| formula | symmetry | case | method | remark | result | measured |
|---|---|---|---|---|---|---|
| Mo2WS4Se2 | P3m1, #156 | bromine atom occupying a selenium lattice site (BrSe) (next to 3 Mo), 1 of 8 replaced | PBE | doubtful: it includes the strain energy of another functional's geometry | energy of substitution 1.26 eV | - |
| Sn3S2Se4 | R3 | sheet, 2 layers | HSE06@PBE | doubtful | EA 5.21 eV | - |
| TaVSe4 | P-6m2, #187 | neutral selenium monovacancy (v_Se) (next to 3 V), supercell size: 24 atoms | PBE | - | density of states within about 0.4 eV of the Fermi energy 0.621 states/eV per atom; DOS spin polarization near E_F 0.07 %; net spin magnetic moment per cell 0.199 μB; largest local spin magnetic moment μ_spin 0.090 μB | - |
| hexagonal SnNi3 | - | - | PBEsol | - | lattice constant a 5.232 Å; lattice parameter c 4.195 Å; ρ_calc 9.846 g/cm^3; mean distance to the closest neighbouring atom 2.532 Å; shortest interatomic contact 2.504 Å | a = 5.28, c = 4.23 Å (D0_19, below 900 C form) |
| MoSe2 | - | freestanding sheet | PBE | - | E_vac − E_VBM 5.26 eV | - |
| (100)-oriented ZnCd2S3 surface | C2, #5 | 6.0 Å thin film | r2SCAN | - | E_vac − E_VBM 6.22 eV | - |
| CuAu-ordered GaInSb2 | - | - | PET-MAD-S 1.6+D3(BJ) (machine-learned potential) | - | highest Γ-point phonon frequency of the simulation cell 207.0 cm⁻¹; mixing energy relative to InSb and GaSb in the F-43m structure 20.43 meV/atom | - |
| GeBiSbSe4 | R3m, #160 | freestanding sheet, 1L | rev-vdW-DF2 | doubtful | EA 5.07 eV | - |
| GaInPSb | P3m1, #156 | neutral indium-on-antimony antisite (InSb), supercell size: 36 atoms | PBEsol | - | density of states within about 0.4 eV of the Fermi energy 0.200 states/eV per atom | - |
| IrO2 | P4_2/mnm, #136 | neutral iridium monovacancy (VIr), 24-atom cell, Ir-rich growth conditions | PBE | - | formation energy 2.81 eV | - |
| (11-20)-oriented ZrCaO3 surface | P3m1, #156 | 7.1 Å thin film | LDA | - | surface formation energy 1.16 J m⁻² | - |
| Sn2VS2Se4 | C2/m, #12 | freestanding sheet, 1L | PBEsol | doubtful: it includes the strain energy of another functional's geometry | E_f -0.44 eV atom⁻¹ | - |